Simulation summary

With r2SCAN+rVV10, we obtain for CoThCl (space group R-3m) a density ρ of 7.78 g/cm³, a formation energy with respect to competing phases of 9 meV atom⁻¹, a cohesive energy of the solid of 5.37 eV atom⁻¹ and a density of states at the Fermi energy of 0.18 per eV per atom.
Calculations on Co2Pt (space group I4/mmm) with r2SCAN meta-GGA yield a density ρ of 13.92 g/cm³, a formation energy with respect to competing phases of 69 meV atom⁻¹, a cohesive energy of the solid of 5.10 eV atom⁻¹ and a density of states at the Fermi energy of 0.76 per eV per atom.
Calculations on AlHf3N2 (space group P63/mmc) with r2SCAN meta-GGA yield a density ρ of 11.47 g/cm³, a cohesive energy of the solid of 6.79 eV atom⁻¹ and a density of states at the Fermi energy of 0.283 per eV per atom.
Calculations on Ca2AgAu2 (space group Immm) with r2SCAN meta-GGA yield a density ρ of 8.25 g/cm³, a formation energy with respect to competing phases of 21 meV atom⁻¹, a cohesive energy of the solid of 3.44 eV atom⁻¹ and a density of states at the Fermi energy of 0.41 per eV per atom.
Calculations on CaPr7Nb8O32 (space group C2) with r2SCAN meta-GGA yield a density ρ of 5.81 g/cm³ and a formation energy with respect to competing phases of 28 meV atom⁻¹.
Calculations on Sc2CoAgSn2 (space group Pmc21) with r2SCAN+rVV10 yield a density ρ of 6.92 g/cm³, a formation energy with respect to competing phases of 61 meV atom⁻¹, a cohesive energy of the solid of 4.37 eV atom⁻¹ and a density of states at the Fermi energy of 0.45 per eV per atom.
Calculations on Ba2Ir3O8 (space group R-3m) with r2SCAN meta-GGA yield a density ρ of 8.19 g/cm³, a formation energy with respect to competing phases of 78 meV atom⁻¹, a cohesive energy of the solid of 5.25 eV atom⁻¹ and a density of states at the Fermi energy of 0.48 per eV per atom.
Calculations on lithium chromium titanate (space group P4322) with r2SCAN+U yield a density ρ of 3.94 g/cm³ and a formation energy with respect to competing phases of -10 meV atom⁻¹.
With r2SCAN+rVV10, we obtain for K2TiTeO6 (space group P-31c) a density ρ of 4.00 g/cm³, a formation energy with respect to competing phases of 5 meV atom⁻¹ and a cohesive energy of the solid of 4.80 eV atom⁻¹.
With r2SCAN+rVV10, we obtain for Ba2Cu2HfS5 (space group C2/m) a density ρ of 5.63 g/cm³, a formation energy with respect to competing phases of -29 meV atom⁻¹ and a cohesive energy of the solid of 5.16 eV atom⁻¹.
With r2SCAN meta-GGA, we obtain for AgCd2AlO4 (space group Pmn21) a density ρ of 6.10 g/cm³, a formation energy with respect to competing phases of 88 meV atom⁻¹ and a cohesive energy of the solid of 4.13 eV atom⁻¹.
With DFT (PBEsol), we obtain for Nb3Ge2 (space group P4/mbm) a density ρ of 8.59 g/cm³, a formation energy with respect to competing phases of 43 meV atom⁻¹ and a density of states at the Fermi energy of 0.68 per eV per atom.
Calculations on Y2Ru3Ge5 (space group Ibam) with r2SCAN meta-GGA yield a density ρ of 8.00 g/cm³, a formation energy with respect to competing phases of -37 meV atom⁻¹, a cohesive energy of the solid of 5.33 eV atom⁻¹ and a density of states at the Fermi energy of 0.15 per eV per atom.
With r2SCAN+rVV10, we obtain for KSn3As3 (space group Pnma) a density ρ of 5.08 g/cm³, a formation energy with respect to competing phases of -30 meV atom⁻¹ and a cohesive energy of the solid of 3.25 eV atom⁻¹.
Calculations on La2SnSb (space group Cmcm) with r2SCAN meta-GGA yield a density ρ of 6.32 g/cm³, a formation energy with respect to competing phases of 13 meV atom⁻¹, a cohesive energy of the solid of 4.63 eV atom⁻¹ and a density of states at the Fermi energy of 0.52 per eV per atom.
With rev-vdW-DF2, we obtain for CsNaSn (space group P-3m1) a density ρ of 3.00 g/cm³, a formation energy with respect to competing phases of 54 meV atom⁻¹ and a density of states at the Fermi energy of 0.22 per eV per atom.
With r2SCAN meta-GGA, we obtain for NdScSb (space group I4/mmm) a density ρ of 6.24 g/cm³, a formation energy with respect to competing phases of -51 meV atom⁻¹ and a density of states at the Fermi energy of 0.88 per eV per atom.
Calculations on YFe2Si2 (space group I4/mmm) with r2SCAN meta-GGA yield a density ρ of 5.47 g/cm³, a formation energy with respect to competing phases of -33 meV atom⁻¹, a cohesive energy of the solid of 5.14 eV atom⁻¹ and a density of states at the Fermi energy of 0.27 per eV per atom.
With r2SCAN+rVV10, we obtain for Cu2HgSiTe3S (space group Cm) a density ρ of 6.34 g/cm³, a formation energy with respect to competing phases of 45 meV atom⁻¹ and a cohesive energy of the solid of 3.25 eV atom⁻¹.
Calculations on Ag2MgSnSe4 (space group I-42m) with r2SCAN+rVV10 yield a density ρ of 5.19 g/cm³, a formation energy with respect to competing phases of 32 meV atom⁻¹ and a cohesive energy of the solid of 3.35 eV atom⁻¹.
With r2SCAN meta-GGA, we obtain for La3Mg4Si4 (space group Immm) a density ρ of 4.14 g/cm³, a formation energy with respect to competing phases of 58 meV atom⁻¹, a cohesive energy of the solid of 3.90 eV atom⁻¹ and a density of states at the Fermi energy of 0.41 per eV per atom.
Calculations on Mg4HgS5 (space group R3m) with r2SCAN meta-GGA yield a density ρ of 3.27 g/cm³, a formation energy with respect to competing phases of 36 meV atom⁻¹ and a cohesive energy of the solid of 3.55 eV atom⁻¹.
Calculations on Li2Mn3O7 (space group P-1) with r2SCAN+U yield a density ρ of 4.08 g/cm³ and a formation energy with respect to competing phases of 18 meV atom⁻¹.
With r2SCAN meta-GGA, we obtain for beta-NiZn (space group Pm-3m) (non-spin-polarized) a density ρ of 8.91 g/cm³, a cohesive energy of the solid of 3.28 eV atom⁻¹ and a density of states at the Fermi energy of 0.645 per eV per atom.